DFT results

- V_Al near the interface of coherently strained Al0.25Ga0.75N on GaN(0001), 6.1 Å inside Al0.25Ga0.75N, measured from interface 2 with the N-polar (000-1) face of GaN, bonded to 4 N: TASK (remark: one site in one model; one charge is only metastable; the defect moves or rebonds away from this site; a broken-symmetry spin state; the same calculation in HSE06 missed its lab check) transition level above valence band of GaN (+2/+1) -0.38 eV